Task: estimate the r2SCAN-L result for CaAl2O4 in P21/m (+2.4% uniaxial strain along [100], other dimensions held).
Answer: computed energy band gap 5.42 eV

Q: What does rev-vdW-DF2 give for InS in I4/mmm?
A: The computed energy band gap is 0.00 eV.
Experiment gives InS (β, orthorhombic, Pnnm) a band gap of 2.07 eV (indirect).

Task: estimate the QSGW result for rhombohedral LiSc2TaO6 in R3 (+1.5% biaxial strain parallel to (0001)).
Answer: computed energy band gap 7.56 eV

Task: estimate the LDA result for tetragonal YAuCu in I4mm.
Answer: computed energy band gap 0.00 eV

Q: What does r²SCAN give for orthorhombic Nb5Cr in Cmmm (-1.2% biaxial strain parallel to (010))?
A: The computed energy band gap is 0.00 eV.

Task: estimate the HSE result for Cs2Al2As2S in C2/m (at 8 GPa).
Answer: computed energy band gap 2.10 eV

Task: estimate the HSE result for orthorhombic Ga5AlN6 in Cmmm (+1% biaxial strain parallel to (001)).
Answer: computed energy band gap 2.01 eV

Task: estimate the HSE result for rhombohedral Zr2CO in R-3m (under 6 GPa).
Answer: computed energy band gap 0.00 eV

Q: What does HSE give for Sc6WO12 in R-3 (on the lattice of Ti6WO12)?
A: The computed energy band gap is 4.66 eV.

Q: What does HISS give for tetragonal Ti4Se5 in I4/m?
A: The computed energy band gap is 0.00 eV.

Q: What does HSE give for tetragonal Cd5OSe4 in I-4m2 (constrained to the Cd5OS4 lattice)?
A: The computed energy band gap is 1.37 eV.

Task: estimate the HSE result for beta-Ge3N4 ([1-100], [11-20] shear strain component = +2.4%).
Answer: computed energy band gap 3.75 eV